Simulation summary

According to r2SCAN, Pb2ZrTiO6 (space group I4mm) (-2.4% biaxial strain in the (001) plane) has an E(ε) − E(0) of 8.542 meV per atom. According to r2SCAN, ZrGeO4 (space group I-4m2) (+3% biaxial strain in the (110) plane) has an E(ε) − E(0) of 16.16 meV per atom and an average in-plane normal stress (+ tensile, − compressive) of 6.887 GPa. According to PET-OMat-S (machine-learned potential), Ni2PtFe (space group #47) (under biaxial strain of -1.2% in the (001) plane) has an E(ε) − E(0) of 3.623 meV per atom and an average in-plane normal stress (+ tensile, − compressive) of -3.932 GPa. At the Stillinger-Weber (force field) level, ZnHgS2 (space group #160) (under biaxial strain of +1% in the (0001) plane) shows an E(ε) − E(0) of 1.883 meV per atom and an average in-plane normal stress (+ tensile, − compressive) of 1.312 GPa. According to CHGNet 0.3.0 (machine-learned potential), orthorhombic NiTiSi (under biaxial strain of +1% in the (001) plane) has an E(ε) − E(0) of 0.417 meV per atom and an average in-plane normal stress (+ tensile, − compressive) of 0.704 GPa. According to PET-OMAD-S (machine-learned potential), TiMoN2 (space group P63/mmc) (+1% biaxial strain in the (0001) plane) has an E(ε) − E(0) of 3.651 meV per atom and an average in-plane normal stress (+ tensile, − compressive) of 5.983 GPa. According to PBE+D3(BJ), Mo2Se3Te (space group #156) (+1.2% uniaxial deformation along [11-20]) has an E(ε) − E(0) of 1.381 meV per atom and an applied uniaxial stress (σ > 0 for tension) of 1.845 GPa. At the SevenNet-l3i5 (machine-learned potential) level, a two-dimensional (2D) nanosheet of InSbTe3 (biaxial in-plane strain ε = +1%) shows an E(ε) − E(0) of 1.109 meV per atom and an average in-plane stress σ2D (+ tensile, − compressive) of 0.548 N/m. At the MACE-MPA-0 (machine-learned potential) level, CrLiS2 (space group #12) (under biaxial strain of +0.8% in the (001) plane) shows an E(ε) − E(0) of 1.167 meV per atom and an average in-plane normal stress (+ tensile, − compressive) of 1.457 GPa. According to PET-OMAD-S (machine-learned potential), ZrTi3O8 (space group P-4m2) (-3.6% biaxial strain in the (110) plane, other dimensions held) has an E(ε) − E(0) of 39.74 meV per atom and an average in-plane normal stress (+ tensile, − compressive) of -15.76 GPa. At the MACE-MPA-0 (machine-learned potential) level, ZnMgSiO4 (space group #74) (under biaxial strain of -1.6% in the (001) plane) shows an E(ε) − E(0) of 3.252 meV per atom and an average in-plane normal stress (+ tensile, − compressive) of -3.269 GPa. According to PBEsol, CuAu-ordered InGaP2 (space group #115) (under biaxial strain of +0.8% in the (001) plane) has an E(ε) − E(0) of 0.901 meV per atom and an average in-plane normal stress (+ tensile, − compressive) of 0.852 GPa. At the r2SCAN level, WTaC2 (space group #156) (-2.4% uniaxial deformation along [1-100]) (remark: doubtful) shows an E(ε) − E(0) of 2.737 meV per atom. According to SevenNet-0 (machine-learned potential), TiHf3C3N (space group R3m) (-1% biaxial strain in the (0001) plane) has an E(ε) − E(0) of 3.324 meV per atom and an average in-plane normal stress (+ tensile, − compressive) of -4.554 GPa. According to PET-MAD-S 1.6 (machine-learned potential), AlSc2YN4 (space group #139) (-3.6% uniaxial deformation along [001]) has an E(ε) − E(0) of 21.49 meV per atom and an applied uniaxial stress (σ > 0 for tension) of -17.33 GPa. According to MACE-MPA-0+D3(BJ) (machine-learned potential), AlLaO3 (space group #74) (under biaxial strain of +3.6% in the (001) plane, other dimensions fixed) has an E(ε) − E(0) of 38.83 meV per atom and an average in-plane normal stress (+ tensile, − compressive) of 14.51 GPa.